Relaxed structures from a DFT study of an O vacancy near the interface of Hf0.5Zr0.5O2/SiO2 on Si(001)

They can include metastable forms and reference structures, such as a clean host or a free molecule. Learned potentials proposed many of the starting structures, and made any amorphous part.

A periodic cell (H4Hf17O129Si122Zr16, charge +1, net moment 1 μB), relaxed in HSE06:
288
Lattice="10.8885 0 0 0 10.8885 0 1.0861 -0.355 38.0228" pbc="T T T"
O 2.859 2.71 0.132
O 8.327 8.101 0.206
Si 4.035 3.833 0.296
Si 9.471 9.252 0.286
Si 1.606 1.705 0.41
Si 2.019 7.04 0.393
Si 4.111 9.377 0.425
Si 7.219 6.955 0.511
Si 7.516 1.785 0.592
Si 9.181 3.56 0.618
Si 2.837 0.041 1.62
Si 0.252 8.133 1.554
Si 8.489 0.004 1.726
Si 5.675 2.769 1.663
Si 3.037 5.447 1.727
Si 5.64 8.18 1.741
Si 0.112 2.745 1.84
Si 8.321 5.372 1.81
Si 4.272 1.371 2.982
Si 9.792 6.786 3.005
Si 1.535 9.525 3.001
Si 7.034 9.561 3.048
Si 1.56 4.145 3.064
Si 4.35 6.794 3.129
Si 9.792 1.288 3.191
Si 6.928 4.097 3.16
Si 5.632 0.02 4.38
Si 2.928 2.734 4.372
Si 8.354 2.701 4.431
Si 0.219 5.48 4.437
Si 2.918 8.184 4.38
Si 8.406 8.16 4.367
Si 5.65 5.462 4.535
Si 0.262 10.832 4.491
Si 1.606 1.372 5.783
Si 6.981 1.363 5.771
Si 4.248 4.08 5.795
Si 9.731 4.09 5.767
Si 1.569 6.844 5.772
Si 7.059 6.836 5.8
Si 4.284 9.541 5.756
Si 9.734 9.498 5.787
Si 2.951 0.019 7.149
Si 8.362 0.001 7.1
Si 0.212 2.73 7.12
Si 5.635 2.729 7.125
Si 2.91 5.476 7.122
Si 5.661 8.193 7.127
Si 8.393 5.45 7.154
Si 0.205 8.161 7.15
Si 4.31 1.383 8.512
Si 9.711 1.369 8.462
Si 1.557 4.123 8.473
Si 6.992 4.088 8.482
Si 4.289 6.816 8.479
Si 9.741 6.815 8.523
Si 1.565 9.534 8.485
Si 7.024 9.555 8.486
Si 11.051 -0.012 9.81
Si 8.339 2.716 9.833
Si 2.949 2.796 9.815
Si 5.642 5.454 9.842
Si 2.946 8.189 9.842
Si 5.69 0.029 9.852
Si 11.097 5.453 9.865
Si 8.362 8.19 9.857
Si 1.552 1.395 11.049
Si 9.674 4.103 11.168
Si 1.578 6.833 11.202
Si 6.976 6.835 11.195
Si 4.349 9.544 11.183
Si 9.697 9.552 11.245
Si 7.017 1.37 11.266
Si 4.305 4.119 11.251
Si 2.966 0.108 12.372
Si 11.045 2.674 12.4
Si 8.335 5.492 12.539
Si 5.665 2.744 12.629
Si 2.958 5.53 12.588
Si 5.669 8.186 12.619
Si 11.099 8.191 12.554
Si 8.318 -0.025 12.674
Si 1.508 4.061 13.679
Si 1.662 9.63 13.705
Si 4.266 1.336 13.909
Si 9.765 1.355 13.898
Si 9.713 6.846 13.912
Si 7.002 4.154 13.974
Si 4.243 6.924 14.046
Si 6.987 9.499 14.13
Si 2.599 2.539 15.033
Si 10.916 5.207 15.037
Si 0.544 0.213 15.107
Si 8.705 3.015 15.14
Si 3.269 8.798 15.181
Si 5.081 10.42 15.206
Si 5.852 5.768 15.302
Si 8.214 7.873 15.445
O 1.553 1.407 15.586
O 9.823 4.115 15.651
O 7.044 6.784 15.751
H 0.802 5.832 16.133
O 3.018 3.383 16.366
O 8.104 2.281 16.474
O 11.153 10.253 16.491
H 5.354 -0.049 16.612
O 5.179 5.35 16.73
O 2.478 8.695 16.653
O 8.861 8.132 16.952
Si 1.241 9.381 17.458
Si 2.547 3.452 17.902
Si 7.859 2.728 17.995
O 1.043 4.08 18.047
O 9.966 5.955 18.009
O 6.449 3.513 18.074
Si 5.306 4.651 18.162
Si 9.76 7.551 18.172
O 11.21 8.256 18.163
O 2.532 1.961 18.497
O 9.213 3.496 18.491
O 3.797 4.223 18.624
Si 10.469 4.539 18.618
O 1.853 10.31 18.636
O 7.582 1.419 18.886
O 5.895 5.619 19.331
Si 1.937 0.814 19.428
O 9.053 7.825 19.645
O 11.338 1.306 19.908
O 6.598 10.153 20.098
O 10.7 4.749 20.206
Si 7.486 0.623 20.262
O 9.03 0.299 20.68
O 2.861 0.658 20.745
Si 6.347 5.285 20.847
Si 10.346 1.087 21.141
O 7.807 4.672 21.144
Si 9.254 8.05 21.233
O 6.902 1.433 21.533
O 5.262 4.236 21.489
Hf 6.037 8.875 21.453
O 6.31 6.763 21.558
O 10.389 9.048 21.64
O 3.305 5.913 21.692
Zr 9.723 4.549 21.828
O 9.971 2.457 22.003
O 4.148 8.425 22.04
O 9.396 6.66 22.104
O 7.916 8.587 22.074
O 2.79 3.294 22.153
Si 3.862 4.487 22.215
O 1.569 7.804 22.216
O 11.114 0.382 22.391
Si 3.033 7.305 22.437
Hf 2.924 1.195 22.61
O 5.772 10.177 22.993
O 11.275 4.827 23.22
Zr 0.676 9.311 23.193
O 2.576 10.122 23.308
Zr 7.604 6.748 23.377
Hf 6.592 1.163 23.452
O 4.66 1.789 23.542
O 1.523 1.945 23.765
O 6.425 5.147 23.809
O 3.823 4.687 23.872
O 8.841 5.006 23.938
Hf 10.41 1.631 24.057
O 3.337 7.29 24.108
O 8.344 2.091 24.167
O 5.896 7.735 24.247
Zr 4.306 9.29 24.212
Hf 1.862 3.905 24.267
O 10.592 -0.201 24.811
Zr 10.446 6.095 24.78
O 8.764 7.528 24.843
O 11.503 7.892 24.754
Zr 7.516 3.829 25.038
Hf 5.045 5.987 25.04
O 3.765 0.145 25.3
O 6.402 0.473 25.425
O 11.012 3.102 25.377
O 1.398 5.513 25.525
Zr 4.57 2.108 25.698
O 2.777 2.942 25.904
O 5.587 3.908 25.957
Hf 2.163 7.33 26.136
O 3.735 8.723 26.17
O 6.815 6.094 26.288
O 3.778 6.016 26.576
O 9.783 5.955 26.636
O 8.578 9.753 26.728
O 1.493 0.743 26.939
Hf 8.334 7.566 26.85
Hf 10.509 10.42 26.878
O 7.931 3.59 26.989
O 1.29 9.119 26.993
Zr 3.037 10.438 27.098
O 9.979 1.452 27.16
Hf 0.972 2.671 27.248
Zr 6.732 10.552 27.203
O 4.75 1.025 27.462
O 6.555 8.544 27.574
Zr 6.556 4.878 27.948
O 9.991 7.874 28.091
O 1.92 6.855 28.151
O 10.432 3.913 28.274
O 7.324 1.12 28.385
O 2.313 3.681 28.395
Hf 8.938 2.509 28.497
O 4.931 3.709 28.546
Zr 3.365 5.418 28.576
O 8.032 6.157 28.603
Hf 9.976 5.84 28.84
O 5.225 6.303 28.917
O 10.603 10.309 28.954
Zr 11.691 8.495 29.11
O 2.697 9.692 29.081
Zr 5.635 2.017 29.265
O 5.426 10.223 29.336
O 0.942 1.828 29.434
O 7.336 3.482 29.495
Hf 5.865 8.152 29.467
O 3.852 1.443 30.012
O 11.066 6.896 30.209
Hf 2.386 2.886 30.316
O 9.292 1.872 30.381
O 2.917 5.022 30.451
O 7.471 8.166 30.479
Hf 3.763 10.299 30.572
Zr 10.902 0.452 30.701
O 9.58 4.645 30.813
O 4.553 8.448 30.987
O 11.683 9.323 31.019
O 5.874 2.532 31.335
Zr 7.955 3.234 31.53
O 2.007 0.827 31.647
O 1.076 3.635 31.725
Si 10.611 4.461 32.034
Si 7.751 8.386 32.053
O 3.517 3.327 32.171
O 7.121 4.941 32.178
O 2.447 7.18 32.324
Hf 11.174 7.821 32.285
O 9.896 0.126 32.406
O 9.196 7.816 32.354
O 7.497 9.943 32.38
Si 4.863 2.575 32.617
Zr 2.543 5.147 32.571
O 7.796 1.685 32.723
O 11.274 5.764 32.702
O 3.269 9.81 32.705
O 4.323 1.071 32.942
O 6.537 7.586 32.869
Si 8.415 0.235 33.036
Si 2.803 0.444 33.037
O 9.785 3.565 33.141
O 4.778 5.933 33.052
Hf 4.097 7.918 33.065
Si 6.424 5.934 33.211
O 5.46 3.294 33.944
O 11.228 8.696 34.046
O 1.983 0.745 34.357
O 2.47 5.219 34.512
O 8.244 0.04 34.646
O 7.227 5.825 34.615
Si 10.013 3.401 34.813
O 3.442 7.62 34.902
O 11.538 2.835 35.128
O 8.816 2.469 35.316
O 9.303 7.432 35.345
O 3.507 2.51 35.392
O 9.665 4.875 35.357
Si 1.987 1.906 35.51
Si 5.128 2.778 35.478
Si 10.783 8.126 35.484
O 6.216 1.558 35.614
Si 8.528 6.032 35.583
Si 2.477 6.462 35.553
Si 7.824 1.225 35.664
O 11.861 6.977 35.835
O 5.446 3.79 36.709
O 10.827 9.213 36.709
O 1.899 1.222 36.969
O 2.91 5.891 37.001
O 7.908 5.966 37.074
O 8.175 0.787 37.16
H 5.838 9.592 37.232
H 10.725 3.61 37.294
O 4.107 7.896 37.975

A periodic cell (H4Hf17O129Si122Zr16), relaxed in HSE06:
288
Lattice="10.8885 0 0 0 10.8885 0 1.0861 -0.355 38.0228" pbc="T T T"
O 2.861 2.713 0.15
O 8.323 8.104 0.222
Si 4.039 3.836 0.287
Si 9.473 9.249 0.279
Si 1.609 1.705 0.408
Si 2.019 7.036 0.381
Si 4.112 9.378 0.425
Si 7.217 6.952 0.504
Si 7.517 1.784 0.588
Si 9.183 3.56 0.617
Si 0.253 8.13 1.548
Si 2.839 0.042 1.62
Si 8.493 0.004 1.722
Si 5.678 2.772 1.659
Si 3.039 5.448 1.721
Si 5.641 8.179 1.739
Si 0.113 2.744 1.839
Si 8.32 5.372 1.808
Si 4.275 1.373 2.979
Si 9.793 6.786 3.001
Si 1.535 9.524 2.997
Si 7.036 9.562 3.044
Si 1.563 4.146 3.06
Si 4.349 6.794 3.127
Si 9.792 1.288 3.19
Si 6.928 4.097 3.159
Si 5.634 0.021 4.377
Si 2.929 2.736 4.37
Si 8.354 2.701 4.43
Si 0.221 5.48 4.434
Si 2.918 8.184 4.378
Si 8.407 8.161 4.364
Si 5.649 5.463 4.533
Si 0.263 10.832 4.488
Si 1.607 1.373 5.78
Si 6.982 1.362 5.77
Si 4.248 4.081 5.793
Si 9.732 4.09 5.765
Si 1.569 6.845 5.771
Si 7.059 6.837 5.798
Si 4.285 9.542 5.754
Si 9.735 9.499 5.786
Si 2.951 0.02 7.147
Si 8.363 0.001 7.1
Si 0.212 2.73 7.119
Si 5.634 2.731 7.124
Si 2.91 5.477 7.122
Si 0.205 8.161 7.149
Si 5.661 8.194 7.125
Si 8.393 5.451 7.152
Si 4.31 1.385 8.51
Si 9.71 1.37 8.462
Si 1.556 4.124 8.473
Si 6.991 4.09 8.481
Si 4.289 6.818 8.479
Si 9.74 6.816 8.522
Si 1.566 9.536 8.483
Si 7.025 9.555 8.486
Si 5.691 0.031 9.85
Si 11.05 -0.011 9.809
Si 8.338 2.719 9.834
Si 2.949 2.798 9.815
Si 5.642 5.456 9.844
Si 2.946 8.192 9.842
Si 11.095 5.454 9.865
Si 8.361 8.188 9.859
Si 1.551 1.398 11.046
Si 9.669 4.108 11.169
Si 1.577 6.835 11.2
Si 6.978 6.832 11.202
Si 4.352 9.546 11.181
Si 9.696 9.552 11.245
Si 7.015 1.372 11.267
Si 4.306 4.121 11.252
Si 2.969 0.114 12.366
Si 11.04 2.676 12.396
Si 5.666 2.747 12.634
Si 2.958 5.533 12.586
Si 8.332 5.489 12.554
Si 5.67 8.189 12.621
Si 11.098 8.19 12.553
Si 8.316 -0.025 12.672
Si 1.502 4.066 13.671
Si 1.665 9.634 13.692
Si 4.262 1.341 13.91
Si 9.759 1.357 13.892
Si 9.713 6.851 13.92
Si 7 4.147 13.995
Si 4.244 6.927 14.046
Si 6.989 9.5 14.134
Si 2.593 2.55 15.03
Si 10.914 5.207 15.04
Si 0.542 0.216 15.09
Si 8.701 2.998 15.165
Si 3.267 8.804 15.174
Si 5.08 10.424 15.204
Si 5.848 5.772 15.312
Si 8.22 7.88 15.461
O 1.549 1.411 15.566
O 9.819 4.111 15.636
O 7.046 6.789 15.738
H 0.802 5.829 16.133
O 2.999 3.413 16.348
O 8.132 2.249 16.499
O 11.142 10.245 16.458
H 5.351 -0.046 16.608
O 2.472 8.703 16.636
O 5.171 5.375 16.735
O 8.856 8.138 16.964
Si 1.234 9.393 17.444
Si 2.54 3.471 17.896
Si 7.871 2.737 18.019
O 6.45 3.511 18.009
O 1.046 4.116 18.045
O 9.974 5.977 18.023
O 11.213 8.266 18.147
Si 5.313 4.648 18.162
Si 9.76 7.569 18.197
O 2.514 1.97 18.449
O 9.22 3.533 18.463
O 3.802 4.222 18.609
Si 10.475 4.563 18.646
O 1.838 10.338 18.598
O 7.61 1.482 18.971
O 5.912 5.594 19.333
Si 1.93 0.836 19.408
O 9.075 7.866 19.662
O 11.334 1.339 19.887
O 6.638 10.19 20.081
O 10.699 4.743 20.226
Si 7.511 0.65 20.339
O 9.068 0.306 20.72
O 2.865 0.665 20.699
Si 6.356 5.254 20.859
O 7.81 4.612 21.116
Si 10.391 1.091 21.161
Si 9.246 8.064 21.268
Hf 6.016 8.863 21.383
O 5.252 4.218 21.483
O 6.948 1.444 21.622
O 6.346 6.728 21.556
O 10.379 9.052 21.712
O 3.289 5.892 21.754
O 4.142 8.37 21.835
Zr 9.704 4.543 21.863
O 10 2.443 22.047
O 9.377 6.648 22.089
O 7.896 8.584 22.073
O 2.781 3.288 22.166
Si 3.866 4.469 22.238
O 1.586 7.794 22.246
O 11.255 0.399 22.36
Si 3.074 7.334 22.439
Hf 2.853 1.153 22.593
O 5.709 10.163 22.838
O 11.273 4.855 23.209
Zr 0.731 9.302 23.219
O 2.661 10.091 23.328
Zr 7.591 6.752 23.387
Hf 6.59 1.091 23.538
O 4.584 1.63 23.517
O 1.531 1.963 23.824
O 6.407 5.16 23.817
O 3.849 4.651 23.901
O 8.828 4.964 23.92
Hf 10.418 1.643 24.083
O 3.411 7.365 24.111
O 8.349 1.973 24.24
Hf 1.862 3.931 24.254
O 5.936 7.758 24.251
Zr 4.445 9.442 24.315
O 10.64 -0.198 24.805
Zr 10.439 6.074 24.783
O 8.799 7.51 24.839
O 11.505 7.905 24.771
Zr 7.413 3.754 25.027
Hf 5.046 6.025 25.048
O 6.202 -0.161 25.252
O 3.623 0.233 25.378
O 10.98 3.162 25.364
O 1.416 5.562 25.508
Zr 4.537 2.181 25.608
O 2.726 3.049 25.925
O 5.54 4.017 26.027
Hf 2.183 7.384 26.123
O 6.809 6.151 26.303
O 3.785 8.79 26.251
O 3.775 6.079 26.59
O 9.795 5.946 26.653
O 8.595 9.754 26.714
Hf 8.357 7.558 26.836
Hf 10.52 10.437 26.866
O 1.492 0.786 27.025
O 7.89 3.566 26.977
O 1.308 9.157 27.005
O 9.977 1.469 27.102
Hf 0.962 2.713 27.207
Zr 3.06 10.489 27.159
Zr 6.7 10.474 27.169
O 4.889 1.111 27.365
O 6.614 8.512 27.61
Zr 6.533 4.887 27.911
O 1.899 6.874 28.146
O 9.989 7.87 28.103
O 10.405 3.897 28.276
O 7.337 1.068 28.355
O 2.279 3.704 28.412
Hf 8.912 2.479 28.456
O 4.906 3.736 28.571
Zr 3.343 5.435 28.556
O 8.033 6.133 28.608
Hf 9.968 5.827 28.833
O 5.203 6.311 28.931
O 10.576 10.321 28.952
Zr 11.665 8.496 29.111
Zr 5.644 2.026 29.187
O 2.62 9.696 29.153
O 5.32 10.165 29.191
O 0.924 1.842 29.487
O 7.323 3.461 29.473
Hf 5.856 8.136 29.462
O 3.855 1.426 29.946
O 11.055 6.886 30.224
Hf 2.396 2.884 30.301
O 9.257 1.855 30.367
O 2.91 5.041 30.453
O 7.463 8.184 30.486
Hf 3.741 10.308 30.572
Zr 10.884 0.456 30.688
O 9.581 4.618 30.832
O 4.584 8.487 31.016
O 11.62 9.32 31.033
O 5.878 2.5 31.315
Zr 7.946 3.215 31.493
O 2.04 0.803 31.639
O 1.094 3.625 31.739
Si 10.62 4.441 32.043
Si 7.746 8.393 32.056
O 3.534 3.322 32.156
O 7.122 4.93 32.173
O 2.449 7.18 32.321
Hf 11.157 7.803 32.268
O 9.904 0.161 32.43
O 9.181 7.807 32.375
O 7.505 9.951 32.391
Zr 2.549 5.143 32.547
Si 4.877 2.564 32.597
O 7.791 1.699 32.747
O 11.277 5.748 32.71
O 3.267 9.801 32.734
O 6.537 7.586 32.877
Si 8.42 0.251 33.04
Si 2.811 0.437 33.041
O 4.331 1.067 32.953
O 4.783 5.928 33.049
Hf 4.1 7.915 33.055
O 9.807 3.546 33.162
Si 6.429 5.929 33.199
O 5.461 3.286 33.936
O 11.232 8.681 34.044
O 1.985 0.754 34.358
O 2.477 5.211 34.507
O 7.232 5.817 34.611
O 8.247 0.041 34.654
Si 10.02 3.397 34.818
O 3.451 7.617 34.91
O 11.544 2.837 35.159
O 8.829 2.469 35.348
O 3.513 2.51 35.41
O 9.668 4.869 35.373
O 9.307 7.425 35.361
Si 1.992 1.907 35.51
Si 5.133 2.78 35.465
Si 2.485 6.454 35.539
Si 10.792 8.114 35.477
O 6.221 1.564 35.626
Si 8.529 6.025 35.577
Si 7.828 1.226 35.665
O 11.871 6.971 35.85
O 5.446 3.79 36.706
O 10.829 9.205 36.708
O 1.908 1.215 36.973
O 2.919 5.885 36.997
O 7.905 5.965 37.073
O 8.167 0.779 37.167
H 5.841 9.593 37.234
H 10.737 3.621 37.303
O 4.106 7.898 37.982

A periodic cell (H4Hf17O129Si122Zr16, charge +1, net moment 1 μB), relaxed in HSE06:
288
Lattice="10.8885 0 0 0 10.8885 0 1.0861 -0.355 38.0228" pbc="T T T"
O 2.856 2.727 0.137
O 8.316 8.11 0.209
Si 4.033 3.85 0.295
Si 9.463 9.259 0.296
Si 1.606 1.721 0.425
Si 2.011 7.05 0.396
Si 4.101 9.387 0.423
Si 7.207 6.964 0.516
Si 7.513 1.8 0.621
Si 9.177 3.575 0.63
Si 2.836 0.054 1.624
Si 0.246 8.145 1.56
Si 8.49 0.016 1.74
Si 5.67 2.79 1.673
Si 3.036 5.463 1.728
Si 5.633 8.197 1.742
Si 0.11 2.763 1.849
Si 8.315 5.388 1.817
Si 4.268 1.387 2.986
Si 9.786 6.802 3.01
Si 1.531 9.542 3.003
Si 1.558 4.165 3.068
Si 4.345 6.811 3.131
Si 7.028 9.576 3.052
Si 9.792 1.304 3.199
Si 6.923 4.117 3.168
Si 5.628 0.039 4.382
Si 8.351 2.719 4.435
Si 2.924 2.753 4.375
Si 0.217 5.499 4.44
Si 2.914 8.203 4.381
Si 8.402 8.178 4.37
Si 0.262 -0.038 4.496
Si 5.646 5.483 4.54
Si 1.604 1.392 5.786
Si 6.978 1.381 5.773
Si 4.244 4.1 5.795
Si 9.729 4.109 5.768
Si 1.566 6.865 5.774
Si 7.055 6.856 5.804
Si 9.731 9.518 5.788
Si 4.281 9.561 5.757
Si 2.95 0.041 7.149
Si 8.36 0.022 7.1
Si 0.21 2.751 7.121
Si 5.631 2.751 7.123
Si 2.908 5.498 7.122
Si 5.658 8.215 7.128
Si 11.091 8.182 7.149
Si 8.391 5.471 7.154
Si 4.308 1.406 8.51
Si 9.707 1.392 8.461
Si 1.554 4.147 8.473
Si 6.987 4.111 8.478
Si 4.287 6.839 8.478
Si 9.739 6.838 8.521
Si 1.563 9.557 8.481
Si 7.024 9.576 8.486
Si 11.049 0.01 9.805
Si 5.692 0.055 9.847
Si 8.335 2.743 9.829
Si 2.949 2.822 9.811
Si 5.641 5.478 9.84
Si 2.944 8.215 9.838
Si 11.094 5.479 9.863
Si 8.361 8.21 9.856
Si 1.549 1.422 11.038
Si 4.306 4.144 11.248
Si 9.664 4.135 11.162
Si 1.576 6.86 11.195
Si 6.977 6.854 11.198
Si 4.353 9.569 11.174
Si 9.695 9.576 11.24
Si 7.014 1.398 11.263
Si 2.973 0.141 12.352
Si 11.035 2.702 12.381
Si 11.097 8.216 12.547
Si 5.668 2.775 12.63
Si 8.331 5.515 12.553
Si 2.958 5.558 12.578
Si 5.672 8.212 12.614
Si 8.316 0.001 12.664
Si 1.495 4.092 13.651
Si 1.67 9.662 13.676
Si 4.264 1.367 13.898
Si 9.76 1.386 13.881
Si 9.713 6.878 13.917
Si 7.002 4.172 13.998
Si 4.247 6.947 14.037
Si 6.988 9.529 14.123
Si 2.591 2.579 15.003
Si 10.914 5.231 15.029
Si 0.548 0.249 15.066
Si 3.276 8.828 15.149
Si 8.71 3.025 15.16
Si 5.081 10.452 15.193
Si 5.853 5.801 15.311
Si 8.216 7.913 15.45
O 1.551 1.444 15.563
O 9.827 4.135 15.648
O 7.048 6.82 15.745
H 0.807 5.853 16.12
O 3.004 3.471 16.309
O 11.137 10.264 16.429
O 8.149 2.275 16.506
H 5.346 -0.023 16.601
O 2.482 8.724 16.616
O 5.184 5.413 16.749
O 8.846 8.178 16.964
Si 1.234 9.409 17.4
Si 2.545 3.511 17.851
Si 7.886 2.772 18.014
O 6.463 3.54 18.023
O 1.057 4.162 18.035
O 9.961 6.007 18.01
O 11.226 8.279 18.118
Si 5.316 4.669 18.16
Si 9.769 7.602 18.169
O 2.491 1.998 18.371
O 9.228 3.568 18.482
O 3.807 4.228 18.602
Si 10.483 4.6 18.616
O 1.814 10.357 18.567
O 7.638 1.536 19.002
Si 1.912 0.871 19.329
O 5.897 5.599 19.363
O 9.123 7.898 19.663
O 11.326 1.386 19.852
O 6.659 10.244 20.087
O 10.711 4.789 20.207
Si 7.528 0.7 20.356
O 2.863 0.717 20.613
O 9.077 0.353 20.772
Si 6.33 5.283 20.887
Si 10.419 1.137 21.146
O 7.804 4.697 21.192
Si 9.29 8.1 21.258
Hf 6.031 8.911 21.365
O 5.254 4.234 21.547
O 6.944 1.484 21.647
O 6.284 6.758 21.59
O 3.306 5.941 21.728
Zr 9.735 4.58 21.831
O 4.146 8.449 21.834
O 10.37 9.127 21.753
O 10.036 2.483 22.05
O 7.907 8.57 22.035
O 9.446 6.694 22.108
O 2.758 3.341 22.203
O 1.572 7.825 22.238
O 11.347 0.46 22.319
Si 3.848 4.518 22.258
Si 3.073 7.389 22.394
Hf 2.728 1.168 22.497
O 5.82 10.19 22.849
O 11.27 4.872 23.233
Zr 0.747 9.344 23.234
Zr 7.615 6.784 23.332
O 2.659 10.129 23.285
Hf 6.5 1.188 23.54
O 4.455 1.492 23.482
O 1.538 1.998 23.876
O 3.835 4.73 23.922
O 8.852 5.02 23.905
O 6.412 5.225 23.91
Hf 10.409 1.687 24.101
O 3.412 7.41 24.06
O 8.344 2.099 24.246
Hf 1.845 3.964 24.284
O 5.972 7.833 24.266
Zr 4.452 9.488 24.294
O 10.665 -0.156 24.806
Zr 10.449 6.134 24.777
O 11.5 7.949 24.808
O 8.738 7.504 24.859
O 5.977 2.757 24.964
Hf 5.002 6.195 24.974
Zr 7.591 3.929 25.116
O 6.152 -0.053 25.219
O 3.523 0.087 25.43
O 10.962 3.139 25.417
O 1.385 5.577 25.529
Zr 4.246 1.919 25.616
O 2.705 3.081 25.985
Hf 2.191 7.368 26.167
O 3.835 8.633 26.212
O 6.663 5.768 26.312
O 9.697 5.871 26.606
O 3.805 5.968 26.553
O 8.668 9.695 26.734
Hf 8.426 7.631 26.88
Hf 10.608 10.395 26.882
O 1.637 0.728 27.146
O 7.777 3.532 27.067
O 1.384 9.094 27.08
Zr 6.572 10.457 27.144
O 10.01 1.409 27.159
Hf 0.973 2.598 27.281
O 4.831 1.114 27.39
Zr 3.286 10.298 27.36
O 6.635 8.422 27.591
O 10.091 7.791 28.044
Zr 6.64 4.975 28.163
O 1.954 6.804 28.173
O 4.973 3.755 28.301
O 10.373 3.837 28.296
O 7.255 1.047 28.421
Hf 8.884 2.403 28.485
O 2.282 3.62 28.468
Zr 3.36 5.34 28.541
O 8.104 6.228 28.698
Hf 10.028 5.77 28.845
O 5.203 6.286 29.02
O 5.075 10.035 28.984
O 10.56 10.255 28.963
Zr 5.628 2.076 29.146
Zr 11.677 8.459 29.16
O 2.53 9.675 29.291
O 0.878 1.805 29.541
O 7.323 3.472 29.53
Hf 5.815 8.144 29.454
O 3.884 1.408 29.959
O 11.082 6.82 30.226
O 9.21 1.806 30.382
Hf 2.368 2.821 30.371
O 2.999 4.94 30.456
O 7.426 8.291 30.465
Zr 10.841 0.4 30.712
Hf 3.697 10.322 30.655
O 9.578 4.597 30.836
O 4.629 8.563 31.064
O 11.538 9.283 31.074
O 5.848 2.522 31.305
Zr 7.94 3.19 31.555
O 2.037 0.78 31.653
O 1.081 3.631 31.757
Si 7.72 8.392 32.048
Si 10.601 4.435 32.064
O 3.488 3.256 32.224
O 7.111 4.918 32.174
O 2.455 7.154 32.298
O 9.149 7.768 32.331
Hf 11.124 7.775 32.322
O 7.493 9.934 32.446
O 9.882 0.17 32.465
Si 4.867 2.527 32.611
Zr 2.554 5.122 32.568
O 11.262 5.733 32.742
O 7.741 1.669 32.774
O 6.517 7.562 32.849
O 3.198 9.77 32.767
O 4.334 1.004 32.92
Si 8.401 0.235 33.091
Si 2.792 0.419 33.08
O 4.768 5.906 33.057
Hf 4.088 7.895 33.077
O 9.774 3.531 33.165
Si 6.417 5.914 33.205
O 5.461 3.248 33.94
O 11.191 8.688 34.057
O 1.965 0.762 34.377
O 2.47 5.21 34.512
O 7.214 5.816 34.614
O 8.24 0.035 34.699
Si 9.998 3.395 34.838
O 3.43 7.61 34.912
O 11.527 2.844 35.156
O 3.501 2.51 35.4
O 8.803 2.468 35.354
O 9.646 4.874 35.366
O 9.283 7.428 35.357
Si 1.977 1.921 35.532
Si 5.123 2.772 35.485
Si 10.765 8.118 35.5
Si 8.508 6.027 35.591
Si 2.464 6.45 35.557
Si 7.811 1.224 35.705
O 6.203 1.55 35.65
O 11.845 6.964 35.831
O 5.44 3.8 36.705
O 10.823 9.209 36.717
O 1.894 1.232 36.987
O 2.894 5.891 37.01
O 7.888 5.97 37.082
O 8.162 0.788 37.199
H 5.826 9.6 37.228
H 10.715 3.624 37.305
O 4.096 7.905 37.973
